First-principles data

Compound & Functional & Remark & Migration barrier of the pair of substitutional Mg and a vacancy on Cu sites (along [1-10]) [eV] & Migration barrier of the pair of substitutional Mg and a vacancy on Cu sites (along [11-1]) [eV] & Migration barrier of the Mg interstitial or interstitialcy (along [1-10]) [eV] & Migration barrier of the Mg interstitial or interstitialcy (along [11-1]) [eV] \\
\hline
Mg diffusion along the symmetrical [1-10] tilt boundary (Σ = 3, (112) boundary plane) in face-centred cubic Cu & RPBE & the same calculation in r2SCAN missed its lab check & 0.47 & 0.89 & 0.64 & 0.85 \\